Calculated properties

LAK on r2SCAN geometries run on amorphous indium gallium zinc oxide with an atomic ratio of In:Ga:Zn = 1:1:2, O atom (bonded to 1 Ga and 2 Zn at 1.83 to 1.94 Å), defect-free quenched configuration #4 (remark: such values missed their lab check; a learned potential made the glass) finished: ¹⁷O quadrupolar coupling constant C_Q = 4.60 MHz
transition-state theory on optB88-vdW//r2SCAN+rVV10 run on clean W(110), reaction Ru(dmpd)2 → C14H21Ru* + H* (by C-H scission; Ru(dmpd)2 = bis(2,4-dimethylpentadienyl)ruthenium), at a gas pressure of 10 Pa, in a 1.13 nm² simulation cell (remark: r2SCAN+rVV10 missed its lab check on sticking probabilities; crowded by its periodic images; the adsorbed molecule has a nearly broken bond) finished: Arrhenius activation energy for reaction from the adsorbed state (250 °C) = 0.42 eV, lg(k/s⁻¹) for the reaction starting from the adsorbed state, 250 °C = 8.6
DFT-LDA run on rutile cell of 8 TiO2 formula units in which 2 Sc and 2 Sb occupy Ti sites, stress-free C2/m cell, most stable ordering found, in the frame of the ideal rutile cell with a ≤ b (remark: the same calculation in PBEsol on the r2SCAN+rVV10 structure missed its lab check) finished: clamped-ion permittivity ε∞,a = 5.68, bb component of the electronic dielectric tensor = 5.68, high-frequency dielectric constant along c = 6.36
DD-r2SCAN run on cubic MgO (magnesium monoxide) [Fm-3m], V_{Mg} center, most stable geometry for each charge state (remark: not checked against measurements) finished: relaxation volume in charge state 0 = 2.7 Å3